DFT results

* the first intermediate in the aqueous cleavage of the Ge-O bond of Ge(OH)3-OGe(OH)3 (a cluster model of GeO2) by H3PO4, 6 further explicit waters, etchant at 1 mol/L, associative path; at this point: adduct: B3LYP-D4/C-PCM length of the Ge–O bond to the leaving group 1.799 Å
* first transition state in the aqueous cleavage of the Ge-O bond of Ge(GeH3)(OH)2-OGeH3 (a cluster model of germanium's native oxide) by HF with H3O⁺, 3 further explicit waters, etchant at 1 mol/L, its parts already together, associative path; at this point: Ge-F forms and H transfer: B3LYP-D4/C-PCM length of the Ge–O bond to the leaving group 1.882 Å, magnitude of the imaginary vibrational frequency 59 1/cm, bond-forming Ge–F distance 2.667 Å, forming bond–leaving group bond angle 168 °
* intermediate in the aqueous cleavage of the Ge-O bond of GeH(GeH3)2-OH (a cluster model of germanium) by water, 3 further explicit waters, in pure water, associative path; at this point: adduct: B3LYP-D4/C-PCM length of the Ge–O bond to the leaving group 2.198 Å
* GeH(SiH₃)₂-OH cluster (model of SiGe) at the intermediate of its aqueous Ge-O bond cleavage by water, 3 further explicit waters, in pure water, associative path; at this point: adduct: B3LYP-D4/C-PCM length of the Ge–O bond to the leaving group 2.186 Å
* Ge(OH)-OGeOH cluster model of GeO at the second transition state of Ge–O cleavage by F⁻(aq), 3 further explicit waters, etchant at 1 mol/L, associative path; at this point: 2 H transfers: B3LYP-D4/C-PCM length of the Ge–O bond to the leaving group 1.879 Å, magnitude of the imaginary vibrational frequency 777 1/cm